Crystal	Case	Method	Remark	Center of the conduction-band Hf d level relative to the valence band edge [eV]	E_bottom(Hf d level in CB) − EV [eV]	Upper limit of the conduction-band Hf d level above the valence band maximum (VBM) [eV]	Occupancy of the Hf d level in the conduction band [%]	Hf character of the Hf d level in the conduction band [%]
orthorhombic Pmc2₁ MgZnO2 with Hf at 2.6×10²¹ cm⁻³ on 12.5% of Zn sites	ordered alloy, neutral dopants in a periodic supercell, undoped r2SCAN lattice parameters, without SOC	r2SCAN	not checked against measurements; the host is distorted throughout the cell	6.49	5.42	7.58	0.0	50